Simulation summary

- bare W(110), reaction C5H7N2* + H2O → IMe + OH* at a full inhibitor layer of 1,3-dimethylimidazol-2-ylidene (bound by IMe → C5H7N2* + ½ H2; 3.4 per nm²), 1.48 nm² cell: rev-vdW-DF2//r2SCAN+rVV10 (remark: r2SCAN+rVV10 missed its lab check on layers' densities and losses) reaction energy from the separated reactants to the separated products, with the surface annealed 0.71 eV